Simulation summary

When In2Al2N3P (space group Cm) (uniaxial ε_[001] = +1.5%, ε⊥ = 0) is calculated with DFT-PBEsol, the lowest optical-branch frequency at the BZ center (negative for an imaginary mode) is 85.90 1/cm.
We ran DFT-PBEsol on ScSeF (space group P63/mmc) (remark: doubtful) and found that its static dielectric constant κ is 41.4.
We ran DFT-PBEsol on CaGaAlS4 (space group P4/nbm) and found that its bulk modulus B is 43 GPa.
When CdTl4P4S (space group R3m) (at a pressure of 0.5 GPa) is calculated with DFT-HSE06, the calculated Eg is 0.00 eV.
We ran DFT-PBEsol on Ga3AlPSb3 (space group Pmm2) and found that its Debye temperature (elastic) is 288.8 K.
We ran HISS on MnRhCoSi (space group F-43m) and found that its density of states N(E) averaged over approximately EF ± 0.2 eV is 0.249 states/eV per atom, its spin polarisation of the electronic states near the Fermi level is 28.42 %, its polycrystalline shear modulus in the Voigt-Reuss-Hill approximation is 87.80 GPa, its polycrystalline Young's modulus (Hill) is 225.4 GPa, its C11 is 261.3 GPa and its C12 is 129.6 GPa.
When NbTaAl2 (space group Cmmm) is calculated with DFT-HSE06, the ΔEf is -0.33 eV atom⁻¹.
We ran DFT (LDA) on VRe (space group Pm-3m) and found that its density of states N(E) averaged over approximately EF ± 0.2 eV is 0.480 states/eV per atom and its avg. Fermi velocity vF is 5.339 10⁵ m/s.
When Ta3C2S (space group P63/mmc) is calculated with MS1, the ΔEf is -0.56 eV atom⁻¹.
We ran DFT-PBEsol on K2SrSiO4 (space group I-42m) and found that its volume per atom is 16.5 A^3/atom.
When Ga4AlSb4As (space group I-4m2) is calculated with DFT (LDA) (remark: doubtful: the gap is so narrow that the bands may be inverted), the hole effective mass mh* harmonically averaged over directions is 0.052 m_e.
We ran PBEsol+DMFT on Zn3MoN4 (space group Pmn21) (-3% biaxial strain in the (001) plane) and found that its largest persistent d-electron local moment in the paramagnet is 0.039 Bohr magnetons and its largest instantaneous d-shell moment m_inst is 1.652 Bohr magnetons.
When MgInAlO4 (space group R3m) is calculated with DFT-HSE06, the calculated min. direct gap is 4.533 eV.
When Ge3SSe5 (space group P3m1) is calculated with r2SCAN+rVV10, the lowest optical-branch frequency at the BZ center (negative for an imaginary mode) is 19.94 1/cm.
We ran DFT-HSE06 on NbMo2Si6 (space group C222) (-2% biaxial strain parallel to (001)) and found that its density of states N(E) averaged over approximately EF ± 0.2 eV is 0.231 states/eV per atom, its E_strain is 17.02 meV per atom and its direction-averaged in-plane stress σip (positive for tension) is -10.38 GPa.
We ran DFT-PBEsol on Ga3AlN2P2 (space group P3m1) and found that its volume per atom is 15.5 A^3/atom.